Simulation summary

crystal  space group  system  functional  remark  result
hydroxylated monoclinic HfO2(-111), with 2.3 terminal OH and 2.3 bridging OH per nm²  -  band of the O-H stretch of hydrogen-bonded OH bonded to two Hf (the lower in wavenumber of 2 such; one mode per cell) at the reacting site after the step O-H* + O-Hf(OH)3* → (O)2Hf(OH)2* + H2O (earlier: HfCl4 binds at O-H and loses Cl as HCl, then H2O replaces the grafted group's Cl with OH, releasing HCl (three times)), 1.3 nm² cell  rev-vdW-DF2  such values missed their lab check in r2SCAN+rVV10; the product may have lower forms  ω_harm 2963 1/cm
gaseous Ir(acac)(C2H4)  -  name: (acetylacetonato)(ethylene)iridium  G0W0@ωB97X-D3(BJ)//ωB97X-D3(BJ)  not checked against measurements  E_B of occupied level 13 (numbered from the HOMO, degenerate levels grouped) 14.1 eV; E_B of occupied level 14 (numbered from the HOMO, degenerate levels grouped) 14.4 eV; E_B of occupied level 15 (numbered from the HOMO, degenerate levels grouped) 14.5 eV; E_B of occupied level 16 (numbered from the HOMO, degenerate levels grouped) 14.7 eV; E_B of occupied level 17 (numbered from the HOMO, degenerate levels grouped) 15.1 eV; E_B of occupied level 18 (numbered from the HOMO, degenerate levels grouped) 15.4 eV
zinc-blende GaAs  F-43m  titanium at an interstitial site, charge +1, spin 3/2, about Td symmetry, nucleus: As with 4 Ga at 2.39 to 2.46 Å, 5.02 Å from the atom with the most spin, mean of 4 alike  HSE  -  eQV_zz/h at the ⁷⁵As nucleus 36.5 MHz; η_Q 0.00; N↑ − N↓ in the atom's Voronoi cell -0.004 electrons; PAW-sphere s spin population of the atom 0.001 electrons; p-projected spin magnetization within the atom's PAW sphere -0.004 electrons
Ru  P63/mmc  C-O pair (interstitial C and interstitial O), supercell: 96 sites, separation: 2.19 Å, shared host neighbors: 3, Ru neighbors: 6 for C, 4 for O  RPBE on rescaled r²SCAN geometries  not checked against measurements; may not be converged with the cell's size  E_bind (> 0 attractive, < 0 repulsive) -1.424 eV
monoclinic ZrO2  -  calcium–tantalum complex (Ca_{Zr}–Ta_{Zr}), charge -2, spin 1/2, about C1 symmetry, nucleus: Zr with 7 O at 1.98 to 2.34 Å, 3.9 Å from the atom with the most spin  HSE  -  N↑ − N↓ in the atom's Voronoi cell 0.033 electrons; PAW-sphere s spin population of the atom 0.002 electrons; N_d↑ − N_d↓ in the atom's PAW sphere 0.026 electrons
α-cristobalite SiO2(101) surface with 4.9 single silanol groups per nm²  -  gain peak (mostly the O-H stretch of weakly hydrogen-bonded OH bonded to Si) in the infrared difference spectrum (after less before, reacting groups only, field normal to the surface, 20 cm-1 line width) of the step O-HfCl3* + O → O-HfOCl2* + Cl (earlier: HfCl4 binds at O-H and loses Cl as HCl), simulation cell of 1.6 nm²  r²SCAN+rVV10  such values missed their lab check in r2SCAN+rVV10; the product may have lower forms  ω_harm 3753 1/cm
2H-phase MoTe2 (P63/mmc) with 4.17% Ru-for-Mo substitution (dopant concentration 5.4×10²⁰ cm⁻³)  -  bulk vdW solid, neutral dopant array, undoped-host lattice parameters from r2SCAN+rVV10, site point group mm2, SOC off  TASK on r²SCAN+rVV10 geometries  not checked against measurements; another form is close in energy, and other methods may prefer it  doping-induced shift of the lowest sublevel of the split valence band edge -0.060 eV; spectral weight of the lowest VBM-derived level 86 %; shift of the second-lowest VBM sublevel (doped − undoped) 0.260 eV; spectral weight of the second-lowest VBM-derived level 8 %
clean Si(100)-p(2×2) (buckled dimers) + 6.8 HBr/nm²  -  recoil ejection of SiHBr2 from the surface, single trajectory, recoil energy 3.642 eV, whole SiHBr2 group kicked along the outward surface normal, 1 Si–Si bond to the surface, group's Si atom 1.29 Å below the topmost atom, 1.18 nm² cell, 0 K  r²SCAN molecular dynamics  -  potential energy change at 27.19 fs 0.37 eV; potential energy change at 57.99 fs 1.08 eV; potential energy change at 95.39 fs 2.01 eV; potential energy change at 148.19 fs 2.99 eV; potential energy change at 297.79 fs 3.04 eV